Calculated properties

Q: What does ωB97X-D3(BJ) give for the homogeneous gas-phase protolytic reaction between AlH(CH3)2 and CH3SH producing Al(CH3S)(CH3)2 and H2?
A: The length of the new aluminum–sulfur bond in the first reaction product is 2.18 Å, the Mayer's bond order for the new aluminum-sulfur bond in the first-listed product is 1.20, the partial atomic charge (Hirshfeld) on Al in product 1 is 0.52 e, the length of the new H-H bond in the second product is 0.76 Å and the H–H Mayer bond order (newly formed bond, second product) is 1.00.